Computed values

Q: What does r2SCAN+rVV10 with HSE06 band edges give for Li2AgSb(110) (F-43m) on top of BP(110) (F-43m)?
A: The band offset VBM(film) − VBM(substrate) is 1.10 eV and the band offset CBM(film) − CBM(substrate) is -0.18 eV.

Q: What does HSE06 with r2SCAN's spin-orbit shift give for a PtTeSe/MoSeS heterobilayer?
A: The calculated bandgap of the bottom layer is 1.938 eV and the calculated bandgap of the top layer is 1.131 eV.

Task: estimate the r2SCAN+rVV10 with HSE06 band edges result for HfO2(010) (Pbca) on top of ZrO2(001) (P4_2/nmc).
Answer: band offset VBM(film) − VBM(substrate) 0.23 eV and band offset CBM(film) − CBM(substrate) 0.54 eV

Q: What does r2SCAN with HSE06 band edges give for an Os contact to AlN(0001) (remark: this method failed its lab check)?
A: The n-type SBH is 3.48 eV and the p-type SBH is 2.13 eV.

Task: estimate the r2SCAN+rVV10 result for K2PtCl4(111) (P4/mmm) covered by MoSi2(001) (I4/mmm) (remark: this method failed a lab check: work of separation).
Answer: separation work 0.67 J m⁻²

Task: estimate the r2SCAN+rVV10 with HSE06 band edges result for Ba3MgNb2O9(01-11) (P-3m1) on top of PbTiO3(100) (Pm-3m).
Answer: band offset VBM(film) − VBM(substrate) -1.10 eV and band offset CBM(film) − CBM(substrate) 0.45 eV

Task: estimate the r2SCAN+rVV10 result for NdCuS2(001) (P2_1/c) covered by YGa2(0001) (P6/mmm).
Answer: shortest nearest-neighbour distance across the interface 2.75 Å and interfacial dipole -0.86 eV

Task: estimate the r2SCAN+rVV10 result for HfZrO4(001) (P2_1) [ferroelectric hafnia (100)] covered by W(100) (Pm-3n) (remark: this method failed a lab check: work of separation).
Answer: separation work 2.78 J m⁻²

Q: What does HSE06 give for As in place of Si at the interface of PtSi(110) on Si(111) (1.3×10¹⁴ per cm²) (remark: a nearly equal site gives another shift; an idealized interface; the same calculation in r2SCAN failed its lab check)?
A: The n-type Schottky barrier height is 0.11 eV and the SBH for holes is 1.04 eV.

Task: estimate the r2SCAN result for a HfGe2 contact to AlN(10-10).
Answer: interfacial energy 1.70 J m⁻²

Q: What does r2SCAN+rVV10 with HSE06 band edges give for monolayer SnO/Re(10-10) (remark: this method failed a lab check: a barrier's change between two contacts, against spectra)?
A: The n-type SBH is 1.676 eV and the p-type SBH is 2.312 eV.

Task: estimate the r2SCAN+rVV10 result for AlGaAs2(112) (P-4m2) [zincblende (110)] covered by Zr5Ge3(10-10) (P6_3/mcm).
Answer: shortest nearest-neighbour distance across the interface 2.62 Å and interfacial dipole -0.97 eV

Q: What does r2SCAN give for Pd3Mn on amorphous Al2O3 (remark: a learned potential made the glass; this method failed a lab check: effective work function on HfO₂)?
A: The gate electrode EWF is 4.862 eV.

Q: What does r2SCAN+rVV10 give for the Mg3Si2O5(OH)4 homobilayer (parent space group 185) (remark: this method failed a lab check: normal stiffness)?
A: The kn is 77.3 GPa/nm.

Q: What does r2SCAN+rVV10 give for MoN(10-10) (P6_3mc) covered by PbZrO3(001) (Pbam) (distorted by relaxation) (remark: an idealized interface; this method failed its lab check)?
A: The frozen-ion inverse interfacial capacitance is 0.0 m²/F and the clamped-ion EOT penalty is 0.0 Å.

Q: What does r2SCAN+rVV10 with HSE06 band edges give for GeS(001) (Pnma) on top of SrIn2P2(0001) (P6_3/mmc)?
A: The band offset VBM(film) − VBM(substrate) is -0.53 eV and the band offset CBM(film) − CBM(substrate) is 0.15 eV.